Computed values

r2SCAN+rVV10 predicts that TlBiF8 in P1 has a volume of 17.1 A^3/atom. PBE predicts that CsSr4Pt2Ag2 in Immm has a formation energy from the elements of -0.48 eV/atom. VASP (PBEsol) gives GaAs, doped with 10^17 cm⁻³ C, grown at 400 °C with anion share 0 (remark: an upper limit) a log10 of the compensating charge density in cm⁻³ of 12 and a solid solubility as log10(atoms/cm³) of 10.00. r2SCAN predicts that tripotassium hexahydridoaluminate in P21/c has a formation energy from the elements of -0.30 eV/atom. r2SCAN+rVV10 predicts that ZrTeS in P213 has a formation energy from the elements of -1.34 eV/atom. VASP (PBEsol with hybrid band edges) gives a solid solution of 10 mol% InP in GaP, Be-doped at a level of 10^18.35 cm⁻³, after growth at 1000 °C with anion share 0.7 a supersaturation expressed as a chemical potential difference of -0.403 eV. optB86b-vdW gives NaAs4O6I in P6/mmm a magnetization M of 0.00 μB/atom. Our DFT code (r2SCAN) gives CuGaO2:Mg ([Mg] = 10^20.55 cm⁻³, growth temperature 570 °C, anion share 0.7, Cu share 1) a log10 of the p-type carrier density in 1/cm³ of 19.07. Our DFT code (PBEsol) predicts that HfO2: polar orthorhombic HfO2 with 1 C and 1 Zr added, and 1 Hf and 2 O removed, in charge state +2, structure 62323a has an E − E_initial of -0.03 eV. PBEsol predicts that (2/3 ML H + 1/3 ML Cl)/Si(111) under an applied strain of −3% (remark: counted from the hydrogen-terminated face) has a surface stress change of 0.0629 N/m. PBEsol Born-Oppenheimer dynamics predicts that ballistically displaced Hg in InP subjected to −2.5% strain has a minimum kinetic energy an atom needs to be displaced from its lattice site of 5.83 eV. r2SCAN+rVV10 gives PtIrCl7F in C2 a formation energy from the elements of -0.75 eV/atom.